First-principles data

1. WS3 (tungsten trisulfide) (P2_1/c): DFT-r2SCAN (remark: doubtful: it includes the strain energy of another functional's geometry) energy of formation -0.40 eV/atom
2. Al3InAs4 (P3m1): DFT-HSE06 energy of formation -0.54 eV/atom
3. Ge2O3 (R-3): DFT (LDA) (remark: doubtful: it includes the strain energy of another functional's geometry) energy of formation -1.76 eV/atom
4. BiLiH6 (P312): DFT-r2SCAN energy of formation 0.48 eV/atom
5. Hf4V2CN (P-3m1): DFT-PBEsol energy of formation -0.49 eV/atom
6. TiAg2BeSe4 (I-4): SCAN+rVV10 energy of formation -0.65 eV/atom
7. SnHg2GeP4 (I-4): N12 energy of formation 0.03 eV/atom
8. IrZrP (F-43m): DFT-r2SCAN energy of formation -1.08 eV/atom
9. IrRu (P3m1): DFT-PBEsol energy of formation 0.00 eV/atom
10. Cd2PbSeTe2 (Cm): AM05 (remark: doubtful: it includes the strain energy of another functional's geometry) energy of formation -0.35 eV/atom
11. AlCuMo (I4mm): DFT-HSE06 (remark: doubtful: it includes the strain energy of another functional's geometry) energy of formation -0.01 eV/atom
12. TlNaTe2 (P-6m2): DFT (LDA) (remark: doubtful: it includes the strain energy of another functional's geometry) energy of formation -0.35 eV/atom
13. Bi2Cu4Ca (R-3m): r2SCAN+SOC energy of formation -0.07 eV/atom
14. SnGe2Si5 (Pmm2): DFT (LDA) energy of formation 0.08 eV/atom
15. CoAgNi4Ga2 (I4/mmm): vdW-DF-cx (remark: doubtful: it includes the strain energy of another functional's geometry) energy of formation -0.13 eV/atom
16. Ni2Ta (P6/mmm): DFT-r2SCAN energy of formation -0.13 eV/atom
17. CdCaAsCl (R-3m): rVV10 energy of formation -1.33 eV/atom
18. CoSnPb (Ima2): DFT-PBEsol energy of formation 0.09 eV/atom
19. Mo2ReS5Te (Cm): rVV10 energy of formation -0.64 eV/atom
20. GaInZrSc (P4mm): DFT-HSE06 (remark: doubtful: it includes the strain energy of another functional's geometry) energy of formation -0.54 eV/atom
21. SrBaO4 (C2/m): RPA@r2SCAN energy of formation -2.14 eV/atom
22. GaYCu2Se4 (I-42m): DFT-HSE06 energy of formation -0.95 eV/atom
23. InAl3P2Sb2 (Cm): DFT-PBEsol energy of formation -0.22 eV/atom
24. Tl3BO3 (thallium(I) orthoborate) (P6_3/m): DFT (LDA) energy of formation -1.44 eV/atom
25. Ba2BiNbO6 (R-3): DFT-PBEsol energy of formation -2.55 eV/atom
26. stannite copper zinc silicon sulfide (I-42m): r2SCAN+SOC energy of formation -0.69 eV/atom
27. Ga3In2P3Te2Se (Pmm2): DFT-r2SCAN energy of formation -0.45 eV/atom
28. Sn3CSi6 (Cm): LAK (remark: doubtful: it includes the strain energy of another functional's geometry) energy of formation 0.28 eV/atom
29. TiRu7 (P-6m2): DFT-HSE06 energy of formation -0.02 eV/atom
30. Ir3Ru3MoTa (P-6m2): BLYP (remark: doubtful: it includes the strain energy of another functional's geometry) energy of formation -0.31 eV/atom
31. LiBaTlSb2 (I-4m2): MACE-MPA-0 (machine-learned potential) energy of formation -0.57 eV/atom
32. Na2TiCl6 (P-3m1): DFT-PBEsol energy of formation -1.68 eV/atom